Computed values

With r2SCAN, we obtain for a Ga atom (neighbours O at 1.82, 1.83, 1.87 and 1.90 Å; nearest metal Zn at 2.83 Å; 4.61 Å from the defect) at an O vacancy holding one H (charge 0; as H on metal; the missing O was bonded to 4 Zn; nearest metals Zn at 1.9 Å, Zn at 1.9 Å, Zn at 2.2 Å, Zn at 2.7 Å and Zn at 2.9 Å) in amorphous gallium-zinc oxide (1:5 Ga:Zn) (remark: a learned potential made the glass; it may ionize in a larger cell; this form is never the stable one in HSE06) a s-orbital spin population in the atom's PAW sphere of 0.003 electrons, a p-projected spin density integrated over the atomic PAW sphere of 0.002 electrons and a d spin density integrated over the atom's PAW sphere of 0.000 electrons.
With HSE06 on r2SCAN geometries, we obtain for an In atom (neighbours O at 2.03, 2.08, 2.08 and 2.08 Å; nearest metal Zn at 3.02 Å; 2.51 Å from the defect) at an O vacancy with one H 4.0 Å away (charge 0; as H on metal; the missing O was bonded to 3 In and 1 Ga; the metals nearest to the vacant site are In at 1.8 Å, In at 1.9 Å, In at 2.5 Å, In at 3.3 Å and In at 3.4 Å) in amorphous In-Ga-Zn oxide (In:Ga:Zn = 4:1:1) (remark: a learned potential made the glass; it may ionize in a larger cell; this form is never the stable one in HSE06) a s-orbital spin population in the atom's PAW sphere of 0.002 electrons, a p-projected spin density integrated over the atomic PAW sphere of -0.001 electrons and a d spin density integrated over the atom's PAW sphere of 0.000 electrons.
Calculations on an In atom (neighbours O at 2.08, 2.13, 2.19 and 2.20 Å; nearest metal Ga at 3.05 Å; 1.87 Å from the defect) with the most spin in its sphere at an O vacancy holding one H (charge 0; as H on metal; the missing O was bonded to 2 In and 1 Zn; nearest metals In at 1.9 Å, Zn at 2.0 Å, In at 2.5 Å, Ga at 3.3 Å and In at 3.5 Å) in amorphous phase of In-Ga-Zn-O with 3:1:1 cation stoichiometry with HSE06 on r2SCAN geometries (remark: a learned potential made the glass; it may ionize in a larger cell; this form is never the stable one in HSE06) yield a s-orbital spin population in the atom's PAW sphere of 0.138 electrons, a p-projected spin density integrated over the atomic PAW sphere of 0.095 electrons and a d spin density integrated over the atom's PAW sphere of 0.006 electrons.
Calculations on a Zn atom (neighbours O at 1.93, 2.00, 2.06 and 2.11 Å; nearest metal Zn at 2.70 Å; 3.72 Å from the defect) at an O vacancy holding one H (charge 0; as H on metal; the missing O was bonded to 1 Ga and 3 Zn; nearest metals Ga at 2.0 Å, Zn at 2.0 Å, Zn at 2.5 Å, Zn at 2.5 Å and Zn at 2.8 Å) in amorphous gallium-zinc oxide (1:2 Ga:Zn) with HSE06 on r2SCAN geometries (remark: a learned potential made the glass; this form is never the stable one in HSE06) yield a s-orbital spin population in the atom's PAW sphere of 0.002 electrons, a p-projected spin density integrated over the atomic PAW sphere of 0.003 electrons and a d spin density integrated over the atom's PAW sphere of 0.002 electrons.
Calculations on an O atom (neighbours Ga at 1.79 Å (which has 3 O), Zn at 2.03 Å (4 O), In at 2.14 Å (3 O); 2.65 Å from the defect) at an O vacancy holding one H (charge 0; as H on metal; the missing O was bonded to 2 Ga and 1 Zn; nearest metals Ga at 1.8 Å, Ga at 1.8 Å, In at 3.0 Å, Zn at 3.1 Å and Zn at 4.0 Å) in InGaZnO4 (amorphous, low density, 5.24 g/cm³) with LAK on r2SCAN geometries (remark: a learned potential made the glass; this form is never the stable one in HSE06) yield a s-orbital spin population in the atom's PAW sphere of 0.005 electrons and a p-projected spin density integrated over the atomic PAW sphere of 0.052 electrons.
With r2SCAN, we obtain for a Ga atom (neighbours O at 1.90, 1.91, 1.95, 1.96 and 1.98 Å; nearest metal Ga at 2.81 Å; 2.91 Å from the defect) at an O vacancy holding one H (charge 0; as H on metal; the missing O was bonded to 3 Ga; nearest metals Ga at 1.5 Å, Ga at 2.9 Å, Ga at 3.1 Å, Ga at 3.2 Å and Ga at 3.3 Å) in amorphous Ga-Zn oxide (Ga:Zn = 5:1) (remark: a learned potential made the glass; this form is never the stable one in HSE06) a s-orbital spin population in the atom's PAW sphere of 0.005 electrons, a p-projected spin density integrated over the atomic PAW sphere of 0.005 electrons and a d spin density integrated over the atom's PAW sphere of 0.001 electrons.
With HSE06 on r2SCAN geometries, we obtain for a Zn atom (neighbours O at 2.00, 2.01 and 2.03 Å; H at 1.62 Å; nearest metal Ga at 2.77 Å; 1.59 Å from the defect) at an O vacancy holding one H (charge 0; as H on metal; the missing O was bonded to 1 Ga and 2 Zn; nearest metals Zn at 1.6 Å, Ga at 1.9 Å, Zn at 1.9 Å, Ga at 3.3 Å and Ga at 3.4 Å) in amorphous gallium-zinc oxide (1:1 Ga:Zn) (remark: a learned potential made the glass; this form is never the stable one in HSE06) a s-orbital spin population in the atom's PAW sphere of -0.003 electrons, a p-projected spin density integrated over the atomic PAW sphere of 0.016 electrons and a d spin density integrated over the atom's PAW sphere of 0.026 electrons.
Calculations on an O atom (neighbours Ga at 1.86 Å (which has 4 O), Ga at 1.97 Å (4 O), Ga at 2.07 Å (5 O); 1.7 Å from the defect) at an O vacancy holding one H (charge 0; as H on metal; the missing O was bonded to 4 Ga; nearest metals Ga at 1.7 Å, Ga at 2.0 Å, Ga at 2.1 Å, Ga at 2.1 Å and Ga at 3.3 Å) in amorphous indium-gallium oxide (1:2 In:Ga) with LAK on r2SCAN geometries (remark: a learned potential made the glass; this form is never the stable one in HSE06) yield a s-orbital spin population in the atom's PAW sphere of 0.009 electrons and a p-projected spin density integrated over the atomic PAW sphere of 0.085 electrons.
With LAK on r2SCAN geometries, we obtain for an In atom (neighbours O at 2.05, 2.06, 2.10, 2.27 and 2.30 Å; nearest metal Ga at 2.90 Å; 3.81 Å from the defect) at an O vacancy (charge +1; the missing O was bonded to 1 In and 2 Ga; nearest metals Ga at 1.6 Å, In at 2.1 Å, Ga at 2.8 Å, In at 3.4 Å and Ga at 3.5 Å) in amorphous indium-gallium oxide (1:1 In:Ga) (remark: a learned potential made the glass) a s-orbital spin population in the atom's PAW sphere of 0.003 electrons, a p-projected spin density integrated over the atomic PAW sphere of 0.001 electrons and a d spin density integrated over the atom's PAW sphere of 0.000 electrons.
With LAK on r2SCAN geometries, we obtain for an O atom (neighbours Ga at 1.94 Å (which has 5 O), Zn at 2.02 Å (4 O), Ga at 2.03 Å (4 O), In at 2.31 Å (4 O); 1.83 Å from the defect) at an O vacancy with one H 3.8 Å away (charge 0; as H on metal; the missing O was bonded to 1 In and 2 Ga; the metals nearest to the vacant site are In at 1.5 Å, Ga at 1.8 Å, Zn at 2.3 Å, Ga at 2.8 Å and Zn at 3.7 Å) in amorphous phase of In-Ga-Zn-O with 1:2:1 cation stoichiometry (remark: a learned potential made the glass; this form is never the stable one in HSE06) a s-orbital spin population in the atom's PAW sphere of 0.005 electrons and a p-projected spin density integrated over the atomic PAW sphere of 0.070 electrons.
Calculations on an In atom (neighbours O at 2.06, 2.14, 2.26, 2.27, 2.32 and 2.40 Å; nearest metal In at 3.19 Å; 5.8 Å from the defect) at an O vacancy holding one H (charge 0; as H on metal; the missing O was bonded to 4 In; nearest metals In at 2.4 Å, In at 2.5 Å, In at 2.5 Å, In at 2.5 Å and In at 2.6 Å) in amorphous In2O3 with LAK on r2SCAN geometries (remark: a learned potential made the glass; it may ionize in a larger cell; this form is never the stable one in HSE06) yield a s-orbital spin population in the atom's PAW sphere of 0.003 electrons, a p-projected spin density integrated over the atomic PAW sphere of 0.002 electrons and a d spin density integrated over the atom's PAW sphere of 0.000 electrons.
Calculations on a Zn atom (neighbours O at 1.92, 1.95 and 2.00 Å; H at 1.64 Å; nearest metal Zn at 2.73 Å; 1.64 Å from the defect) at an O vacancy holding one H (charge 0; as H on metal; the missing O was bonded to 1 In and 3 Zn; nearest metals Zn at 1.8 Å, Zn at 2.3 Å, Zn at 2.3 Å, In at 3.1 Å and Zn at 3.6 Å) in amorphous phase of In-Ga-Zn-O with 2:1:2 cation stoichiometry with HSE06 on r2SCAN geometries (remark: a learned potential made the glass; this form is never the stable one in HSE06) yield a s-orbital spin population in the atom's PAW sphere of 0.005 electrons, a p-projected spin density integrated over the atomic PAW sphere of 0.006 electrons and a d spin density integrated over the atom's PAW sphere of 0.004 electrons.
Calculations on an In atom (neighbours O at 1.99, 2.20, 2.21 and 2.59 Å; H at 2.07 Å; nearest metal Ga at 3.02 Å; 1.75 Å from the defect) with the most spin in its sphere at an O vacancy holding one H (charge 0; as H on metal; the missing O was bonded to 2 In and 2 Ga; nearest metals In at 1.8 Å, Ga at 2.1 Å, In at 2.5 Å, Ga at 2.9 Å and In at 3.0 Å) in amorphous indium-gallium oxide (2:1 In:Ga) with HSE06 on r2SCAN geometries (remark: a learned potential made the glass; it may ionize in a larger cell; this form is never the stable one in HSE06) yield a s-orbital spin population in the atom's PAW sphere of 0.117 electrons, a p-projected spin density integrated over the atomic PAW sphere of 0.070 electrons and a d spin density integrated over the atom's PAW sphere of 0.010 electrons.
Calculations on a Zn atom (neighbours O at 1.87, 1.92 and 2.00 Å; nearest metal Ga at 2.64 Å; 4.89 Å from the defect) at an O vacancy holding one H (charge 0; as H on metal; the missing O was bonded to 2 Ga and 2 Zn; nearest metals Ga at 1.8 Å, Zn at 1.8 Å, Zn at 2.5 Å, Ga at 2.6 Å and Zn at 3.3 Å) in amorphous phase of In-Ga-Zn-O with 1:1:4 cation stoichiometry with LAK on r2SCAN geometries (remark: a learned potential made the glass; it may ionize in a larger cell; this form is never the stable one in HSE06) yield a s-orbital spin population in the atom's PAW sphere of 0.023 electrons, a p-projected spin density integrated over the atomic PAW sphere of 0.039 electrons and a d spin density integrated over the atom's PAW sphere of 0.021 electrons.
With LAK on r2SCAN geometries, we obtain for an In atom (neighbours O at 2.11, 2.14, 2.19, 2.21, 2.33 and 2.45 Å; nearest metal Ga at 3.04 Å; 4.19 Å from the defect) at an O vacancy holding one H (charge 0; as H on metal; the missing O was bonded to 2 Ga and 1 Zn; nearest metals Ga at 1.8 Å, Ga at 1.9 Å, Zn at 2.1 Å, Zn at 3.5 Å and In at 3.7 Å) in amorphous phase of In-Ga-Zn-O with 1:4:1 cation stoichiometry (remark: a learned potential made the glass; it may ionize in a larger cell; this form is never the stable one in HSE06) a s-orbital spin population in the atom's PAW sphere of 0.002 electrons, a p-projected spin density integrated over the atomic PAW sphere of 0.000 electrons and a d spin density integrated over the atom's PAW sphere of 0.000 electrons.
With LAK on r2SCAN geometries, we obtain for an O atom (neighbours Ga at 1.90 Å (which has 4 O), Ga at 1.91 Å (5 O), Ga at 1.94 Å (3 O); 3.02 Å from the defect) at an O vacancy holding one H (charge 0; as H on metal; the missing O was bonded to 2 Ga and 2 Zn; nearest metals Zn at 1.9 Å, Ga at 2.0 Å, Zn at 2.4 Å, Ga at 2.4 Å and Zn at 3.4 Å) in amorphous Ga-Zn oxide (Ga:Zn = 2:1) (remark: a learned potential made the glass; it may ionize in a larger cell; this form is never the stable one in HSE06) a s-orbital spin population in the atom's PAW sphere of 0.011 electrons and a p-projected spin density integrated over the atomic PAW sphere of 0.042 electrons.